DFT results

Iron on the silicon site in 3C-silicon carbide (space group F4̄3m) (charge state +1, 1 unpaired electron, free-carrier scattering neglected, defect concentration 1 × 10²⁰ cm⁻³) was studied in HSE06 (partly with r2SCAN force constants) + T-matrix and Boltzmann transport (remark: the same calculation in r2SCAN missed its lab check on dopants that give free carriers; the defect's scattering is probably a little low; leaves out scattering by the defect's spin or reorientation; from a small supercell, whose images affect the defect strongly), where its mean phonon-defect scattering rate (2 THz) equals 0.17 ns⁻¹, its mean phonon-defect scattering rate (3 THz) equals 1.0 ns⁻¹, its mean phonon-defect scattering rate (4 THz) equals 4.5 ns⁻¹, its mean phonon-defect scattering rate (6 THz) equals 160 ns⁻¹, its mean phonon-defect scattering rate (8 THz) equals 120 ns⁻¹ and its mean phonon-defect scattering rate (12 THz) equals 81 ns⁻¹.